Task: estimate the HISS+SOC result for a (010) film of Nb5Ni (about 13 Å thick ({110} on the underlying cubic axes), with V for the outermost Nb).
Answer: computed E_gap 0.00 eV

Q: What does HISS give for a sheet of CuC4N2H4Cl2 [C2/m] (3 layers)?
A: The computed E_gap is 3.65 eV.

Task: estimate the HISS result for Y6Rh5Ga [Immm].
Answer: computed E_gap 0.00 eV

Q: What does mBEEF give for a (010) slab of MnCo2 [Cmcm] (6.3 Å thin film)?
A: The computed E_gap is 0.00 eV.

Q: What does r2SCAN+D3(BJ) give for a sheet of MoReS3Te [Pmn21] (1 layer)?
A: The computed E_gap is 0.00 eV.

Q: What does DFT-HSE06 give for Y3Cu2 [Cmmm]?
A: The computed E_gap is 0.00 eV.

Q: What does HSE06+D3(BJ) give for a 2D sheet of GeSeTe [P3m1] (4 layers thick)?
A: The computed E_gap is 0.00 eV.

Q: What does HSE06+D3 give for a 2D sheet of NbSe2Cl2 [P-1] (2 layers thick)?
A: The computed E_gap is 2.08 eV.

Task: estimate the DFT-HSE06 result for Mg3HfTi2N6 [C2/m].
Answer: computed E_gap 1.51 eV

Q: What does DFT-HSE06 give for K4ZnSb2 [R-3m]?
A: The computed E_gap is 1.49 eV.

Q: What does DFT-HSE06 give for a (100) slab of MoRu2Ni [Imm2] (5.4 Å thin film)?
A: The computed E_gap is 0.00 eV.

Q: What does HSE12 give for a (110) slab of Rb3TaSe2Po2 [Fmm2] (21.2 Å thin film)?
A: The computed E_gap is 2.45 eV.

Task: estimate the HISS result for a (001) slab of calcium diselenite [C2/c] (10.7 Å thin film).
Answer: computed E_gap 5.60 eV

Task: estimate the SOGGA result for a (10-10) slab of ScHf2N3 [P-3m1] (5.5 Å thin film).
Answer: computed E_gap 0.00 eV

Q: What does r2SCAN+SOC give for a (110) slab of Y5PdAl4 [P4/mmm] (10.0 Å thin film)?
A: The computed E_gap is 0.00 eV.

Q: What does DFT-HSE06 give for CaLaPdCu [Pm]?
A: The computed E_gap is 0.00 eV.

Q: What does HISS give for a (010) slab of NiAgIn2 [Imm2] (10.8 Å thin film)?
A: The computed E_gap is 0.00 eV.

Q: What does DFT-PBEsol give for Ag5Pd3Al [Imm2]?
A: The computed E_gap is 0.00 eV.

Q: What does DFT-HSE06 give for cadmium cyanamide [I-42d]?
A: The computed E_gap is 3.85 eV.

Task: estimate the LC-ωPBE result for CsRbCdSnTe4 [I222].
Answer: computed E_gap 6.06 eV

Task: estimate the HISS result for MnGa3 [Fmmm].
Answer: computed E_gap 0.00 eV

Q: What does DFT-HSE06 give for NbW2Al [Immm]?
A: The computed E_gap is 0.00 eV.

Q: What does r2SCAN+D4 give for Au2Zn3 [Fdd2]?
A: The computed E_gap is 0.00 eV.

Q: What does DFT-r2SCAN give for ZrNi2 [I4/mmm]?
A: The computed E_gap is 0.00 eV.

Task: estimate the DFT-HSE06 result for ScPt2Si2 [P4/nmm].
Answer: computed E_gap 0.00 eV

Q: What does DFT-PBEsol give for a (100)-oriented film of SrAu2Al2 (~9 Å thick, indexed on the ordered crystal's axes)?
A: The computed E_gap is 0.00 eV.

Task: estimate the HISS result for the (110) surface of Cd2ZnSSe2 [Cmc21] (6.2 Å film).
Answer: computed E_gap 2.96 eV

Q: What does TM give for Hf2Zr3N4 [P-3m1]?
A: The computed E_gap is 0.00 eV.

Task: estimate the DFT (LDA) result for a (110) slab of Li2CaBr4 [C2/m] (8.1 Å thin film).
Answer: computed E_gap 4.24 eV

Q: What does DFT-r2SCAN give for La8AgCu2 [C2/m]?
A: The computed E_gap is 0.00 eV.

Q: What does DFT-r2SCAN give for a (11-20) slab of V2RhC [R3m] (4.3 Å thin film)?
A: The computed E_gap is 0.00 eV.

Q: What does DFT-HSE06 give for a (110) slab of Y3Cu [P4/mmm] (4.9 Å thin film)?
A: The computed E_gap is 0.00 eV.